DFT results

* 2H-TaS2 (P6_3/mmc, No. 194), uniaxial strain ∥ [11-20]: -1.5%: HSE06+D3(BJ) lowest optical phonon at the zone centre (negative if imaginary) 34.74 cm⁻¹
* ZrWSn2Se8 (C2/m, No. 12): DFT-r2SCAN mean distance from Se to its 3 nearest neighbours 2.691 Å